{"compound": "MgZrCl6", "space_group": "Fm-3m", "method": "DFT (r2SCAN)", "ΔHf [eV/atom]": -2.02}
{"compound": "tetragonal Cd2SnSiP4", "space_group": "I-4", "method": "r²SCAN+rVV10", "ΔHf [eV/atom]": -0.22}
{"compound": "monoclinic InS", "space_group": "C2/m", "expt.": "InS (Pnnm): formation enthalpy = -138.1 kJ/mol, or -0.7157 eV/atom (298.15 K)", "method": "rev-vdW-DF2", "ΔHf [eV/atom]": -0.56}
{"compound": "tetragonal LaLu2Rh", "space_group": "P4/mmm", "method": "DFT (r2SCAN)", "ΔHf [eV/atom]": -0.48}
{"compound": "NiP8", "space_group": "C2/m", "method": "DFT (r2SCAN)", "ΔHf [eV/atom]": -0.11}
{"compound": "ThZnP2", "space_group": "P3m1", "method": "DFT (r2SCAN)", "ΔHf [eV/atom]": -0.92}
{"compound": "tetragonal NH4ICl2", "space_group": "P-42_1m", "method": "r²SCAN+D4", "ΔHf [eV/atom]": -0.56}
{"compound": "trigonal Rb2TeO3", "space_group": "P-3", "method": "DFT (r2SCAN)", "ΔHf [eV/atom]": -1.61}
{"compound": "orthorhombic Ac2O2Te", "space_group": "Amm2", "method": "r²SCAN+rVV10", "ΔHf [eV/atom]": -3.25}
{"compound": "monoclinic BaB2C5", "space_group": "C2", "method": "DFT-PBEsol", "ΔHf [eV/atom]": -0.20}
{"compound": "Tl4Al3Ge3O12Cl", "space_group": "P-43n", "method": "DFT (r2SCAN)", "ΔHf [eV/atom]": -2.05}
{"compound": "Mg2NiH4", "space_group": "P41212", "method": "DFT (r2SCAN)", "ΔHf [eV/atom]": -0.25}
{"compound": "orthorhombic KNa3Be2I8", "space_group": "Pmc2_1", "method": "r²SCAN+rVV10", "ΔHf [eV/atom]": -1.13}
{"compound": "cubic CeOs4P12", "space_group": "Im-3", "method": "DFT (r2SCAN)", "ΔHf [eV/atom]": -0.72}
{"compound": "tetragonal CaMgSi", "space_group": "P4/nmm", "method": "rev-vdW-DF2", "ΔHf [eV/atom]": -0.45}
{"compound": "tetragonal KLiAl2S4", "space_group": "I-4", "method": "DFT-PBEsol", "ΔHf [eV/atom]": -1.21}
{"compound": "rhombohedral Sn2SeBr2", "space_group": "R-3m", "method": "HSE06+D3", "ΔHf [eV/atom]": -0.62}
{"compound": "orthorhombic Na11Hg2Cd2", "space_group": "C222", "method": "DFT (r2SCAN)", "ΔHf [eV/atom]": -0.10}
{"compound": "monoclinic Ni3Si7P10", "space_group": "Cm", "method": "DFT (r2SCAN)", "ΔHf [eV/atom]": -0.29}
{"compound": "Y2Ir", "space_group": "Pnma", "method": "DFT (r2SCAN)", "ΔHf [eV/atom]": -0.74}
{"compound": "hexagonal Tl2TaNbSe4", "space_group": "P-6m2", "method": "DFT (r2SCAN)", "ΔHf [eV/atom]": -0.81}
{"compound": "tetragonal Ca3SnF4", "space_group": "P4/mmm", "method": "r²SCAN+rVV10", "ΔHf [eV/atom]": -3.38}
{"compound": "trigonal RbIrSeS", "space_group": "P3m1", "method": "DFT (r2SCAN)", "ΔHf [eV/atom]": -0.77}
{"compound": "Ba2HfO4", "space_group": "I4/mmm", "method": "r²SCAN+rVV10", "ΔHf [eV/atom]": -3.49}